First-principles data

KTl₂InF₆ [I4/m] by r2SCAN => effective mass of conduction electrons within the a–b plane 0.48 m0, conduction-band effective mass along c 1.1 m0
BiScO₄ [Cmmm] by r2SCAN => O 2p electron count per atom (filled states) 5.0, occupied O 2p band centre relative to the VBM -2.13 eV
CaAg4As2 [R-3m] by r2SCAN => Ag 4d electron count per atom (filled states) 9.9, EF-referenced center of mass of the occupied Ag 4d partial DOS -5.08 eV, As 4s electron count per atom (filled states) 1.8, EF-referenced center of mass of the occupied As 4s partial DOS -11.26 eV, As 4p electron count per atom (filled states) 4.4, EF-referenced center of mass of the occupied As 4p partial DOS -3.10 eV
Ag₄ZnIn₂ [C2/m] by r2SCAN => width of the hyperbolic region 0.00 eV, avg. Im ε_inter for λ from 800 to 2500 nm 50
Tb6IrI10 [P-1] by r²SCAN+rVV10 (remark: 4f levels left out; 4f moments left out) => pressure derivative of the band gap -48.3 meV/GPa, calculated derivative of the band gap with respect to ln V 1.03 eV, calculated hydrostatic deformation potential of the lowest direct gap (dE/d ln V) 0.72 eV, logarithmic volume derivative of the magnetic moment 0.30, bulk modulus under hydrostatic loading 21.4 GPa
LaMg₃As₃ [P6₃/mmc] by r²SCAN+rVV10 => effective mass of conduction electrons within the a–b plane 0.39 m0, conduction-band effective mass along c 1.1 m0
Mg₇FeSi₄O₁₆ [P1̄] by r²SCAN+U => formation energy relative to the convex hull 1 meV atom⁻¹, ρ_calc 3.38 g/cm^3
SrMg₃GeN₄ [I4₁/a] by r2SCAN => effective mass of conduction electrons within the a–b plane 0.26 m0, conduction-band effective mass along c 0.28 m0